DFT results

boron nitride (BN) in P6_3/mmc was studied in rev-vdW-DF2, where its energy relative to the wurtzite structure equals 1751 meV/atom.

B2 CuPd in Pm-3m (-2% uniaxial strain along [110]) was studied in r²SCAN (remark: without LO-TO splitting), where its highest zone-center phonon frequency equals 222 cm-1.

AlN2Y in P3m1 was studied in LDA, where its mean electron effective mass equals 0.25 m_e.

Within r²SCAN, CsCl-type MgSc is found to have a bulk modulus of 52 GPa.